First-principles data

At the PET-OMAD-S (machine-learned potential) level, Sn6GeSi3 (R3m) shows a V/N of 28.6 A^3/atom.
At the r2SCAN+D3(BJ) level, α-antimony telluride ([1-100] axis strained uniaxially by +0.8%) shows a mean transverse strain ε_trans of -0.259 %.
At the vdW-DF3-opt2 level, NaKCl2 (R-3m, no. 166) shows a V/N of 25.8 A^3/atom.
At the MS2 level, ZrV2B6 (P6/mmm, no. 191) (remark: doubtful: it includes the strain energy of another functional's geometry) shows a formation energy of -0.73 eV per atom.
According to DFT-r2SCAN, Sr4SnS5 (I4/mmm, no. 139) (remark: doubtful) has a mean electronic dielectric constant ε∞ of 6.808 and a static refractive index n(0) averaged over directions of 2.609.
At the DFT-HSE06 level, Rb2FCl (R-3m, no. 166) (cell parameters taken from Cs2FCl) shows a computed direct gap Eg,dir of 5.713 eV.
According to DFT-HSE06, Be2SnSiAs4 (I-4, no. 82) (ε_biax = -1.6% in the (110) plane) has a V/N of 20.0 A^3/atom.
At the DFT-PBEsol level, Sn2Ge3SiN8 (R3m, no. 160) ([0001] axis strained uniaxially by +0.75%) shows a computed energy band gap of 1.43 eV.
At the DFT-HSE06 level, Tl2Pb2S3 (C2/m, no. 12) (ε_biax = -1% in the (001) plane) shows a computed energy band gap of 0.65 eV.
According to optB88-vdW, Mg5HgO6 (P2/m, no. 10) has a V/N of 10.6 A^3/atom.
At the BLYP level, LiTiRhPb (F-43m, no. 216) (cell parameters taken from LiZrRhPb) shows a lowest zone-centre optic mode frequency (negative when imaginary) of 115.4 cm-1 and a ne − no of 0.000.
According to DFT-PBEsol, SrCa2P2 (P-3m1, no. 164) (remark: without LO-TO splitting) has a maximum zone-center phonon frequency (no LO-TO splitting) of 264 cm-1.
When RuGa2 (Fddd) is measured, the band gap is 0.42 eV. At the DFT (LDA) level, RuGa2 (Fddd, no. 70) shows a computed energy band gap of 0.16 eV.
According to DFT-r2SCAN, MgZnPbSnS4 (P2/m, no. 10) ([010] axis strained uniaxially by -1.2%) has a lowest zone-centre optic mode frequency (negative when imaginary) of -54.99 cm-1.
At the DFT-r2SCAN level, InGa2AlAs4 (I-42m, no. 121) shows a lowest zone-centre optic mode frequency (negative when imaginary) of 73.44 cm-1.
According to DD-RSH-CAM, AlB5N6 (P3m1, no. 156) (+2.25% (0001) biaxial strain, out-of-plane dimension fixed) has a computed energy band gap of 6.02 eV.